First-principles data

Calculations on Ta₇Nb₂Bi (space group C2/m, monoclinic) with the learned potential PET-MAD (at r2SCAN+rVV10's structures) yield a formation energy by a learned potential of 0.025 eV per atom, a height by a learned potential above the mixture, or above the other try of 26 meV per atom and a pressure by a learned potential at DFT's cell of 2.1 GPa. Calculations on Rh₇Ga₈ (space group Pm3̄m, cubic) with the learned potential PET-MAD (at r2SCAN's structures) yield a formation energy by a learned potential of -0.708 eV per atom, a height above the mixture of other formulas by a learned potential of 8 meV per atom and a pressure by a learned potential at DFT's cell of -0.4 GPa.